DFT results

Task: estimate the r²SCAN result for KTlSe2 (No. 122).
Answer: cell volume per atom 34.1 Å³/atom

Task: estimate the r²SCAN result for Li2FeC (No. 191) (NSP calculation).
Answer: cell volume per atom 10.9 Å³/atom

Task: estimate the r2SCAN+U result for Co4B6O13 (No. 217).
Answer: ρ 4.02 g/cc and energy above the lowest-energy combination of other phases -38 meV/atom

Q: What does r2SCAN+U give for Mn3Fe3W2O12 (P1)?
A: The maximum magnetic moment on an individual atom is 4.15 μB, the spontaneous magnetization is 0.57 T and the ferromagnetic stabilization energy relative to the lowest competing magnetic order is -28 meV per magnetic atom.

Q: What does r²SCAN give for RbCrSe2 (No. 166)?
A: The net spin moment is 0.75 μB per atom.

Q: What does HSE06 give for MnAl2Te4 (No. 121)?
A: The calculated minimum direct energy gap is 2.08 eV.

Task: estimate the PBE result for Na2Al2Sb2O7 (No. 147).
Answer: ρ 3.72 g/cc, energy above the lowest-energy combination of other phases -9 meV/atom and E_coh per atom 4.88 eV per atom

Task: estimate the HSEsol result for indium(III) telluride (No. 9).
Answer: calculated minimum direct energy gap 1.30 eV, ρ 5.77 g/cc and energy above the lowest-energy combination of other phases -6 meV/atom
Experimentally, In2Te3 (F-43m) has a smallest direct gap of 1.14 eV (298 K) and a density of 5.78 g/cm³ (300 K).

Task: estimate the r2SCAN+rVV10 result for MnCr2TiS6 (No. 162).
Answer: net spin moment 0.00 μB per atom

Q: What does r²SCAN give for Ba2Mg14Pd3 (R-3m)?
A: The ρ is 3.51 g/cc, the E_coh per atom is 2.41 eV per atom and the electronic density of states at the Fermi level N(EF) is 0.47 per eV per atom.

Q: What does r²SCAN give for ThMnC2 (No. 38)?
A: The net spin moment is 0.00 μB per atom.

Q: What does r2SCANh give for pyrochlore lanthanum hafnate (No. 227)?
A: The calculated band-gap energy is 5.74 eV.
Experimentally, La2Hf2O7 (Fd-3m) has a band gap of 5.6 eV (film, photoconductivity).

Task: estimate the r²SCAN result for SrMo2O7 (No. 15).
Answer: cell volume per atom 17.6 Å³/atom

Task: estimate the GW (G0W0@r2SCAN) result for K2CuSb (No. 63) (start: r²SCAN).
Answer: calculated band-gap energy 1.89 eV

Q: What does PBE give for lead chromate (No. 141)?
A: The ρ is 5.48 g/cc, the energy above the lowest-energy combination of other phases is -93 meV/atom and the E_coh per atom is 4.96 eV per atom.
Experimentally, PbCrO4 (P21/c) has a cohesive energy of 2519.2 kJ/mol, or 4.3516 eV per atom (standard enthalpy of atomisation at 298 K). Experimentally, PbCrO4 (crocoite, P21/c) has a density of 6.12 g/cm³ (artificial).

Q: What does r²SCAN give for K2ZnO2 (Ibam)?
A: The bulk modulus B is 52 GPa.

Task: estimate the r2SCAN+U+rVV10 result for Fe2Si2O5(OH)4 (No. 1).
Answer: heat of formation -1.95 eV per atom

Q: What does r2SCAN+rVV10 give for MgIn2Se4 (R-3m)?
A: The ρ is 4.98 g/cc, the energy above the lowest-energy combination of other phases is -11 meV/atom and the E_coh per atom is 3.47 eV per atom.

Task: estimate the PBE result for Fe5Pd3B (No. 189).
Answer: net spin moment 0.00 μB per atom

Q: What does r²SCAN give for ThNiPN (No. 129)?
A: The net spin moment is 0.00 μB per atom.

Task: estimate the an optimally tuned hybrid (PBE-based) result for BaCS3 (No. 62).
Answer: optimally tuned αSR 33.0 % and mean-square spread of the Wannier orbital chosen for optimal tuning 4.42 Å²

Q: What does r2SCAN+U give for Sr2CoFeO6 (No. 139)?
A: The ρ is 5.62 g/cc, the energy above the lowest-energy combination of other phases is 32 meV/atom and the electronic density of states at the Fermi level N(EF) is 0.12 per eV per atom.

Task: estimate the r2SCAN+rVV10 result for PdRhTe2 (No. 164).
Answer: ρ 9.33 g/cc, energy above the lowest-energy combination of other phases 51 meV/atom, E_coh per atom 4.19 eV per atom and electronic density of states at the Fermi level N(EF) 0.53 per eV per atom

Q: What does r2SCANh give for KLi2NbO4 (Cc)?
A: The heat of formation is -2.51 eV per atom.

Q: What does r²SCAN give for NiMn2PN4 (No. 8)?
A: The cell volume per atom is 10.4 Å³/atom.

Q: What does r²SCAN give for Nb4Se (P42/m)?
A: The calculated band-gap energy is 0.00 eV.

Q: What does r²SCAN give for YFeNi (Imma)?
A: The heat of formation is -0.15 eV per atom.

Task: estimate the r²SCAN result for CoTiVS4 (No. 2).
Answer: calculated minimum direct energy gap 0.32 eV

Task: estimate the HSE06 result for Cs2PdBiAs (No. 40).
Answer: calculated minimum direct energy gap 1.45 eV

Task: estimate the r²SCAN result for DyPt4Pb (No. 216).
Answer: heat of formation -0.76 eV per atom

Task: estimate the r²SCAN result for Ac2Ti3Si2O13 (No. 6).
Answer: heat of formation -3.36 eV per atom

Task: estimate the r2SCAN+rVV10 result for K2Ni3Se4 (No. 70).
Answer: calculated band-gap energy 0.59 eV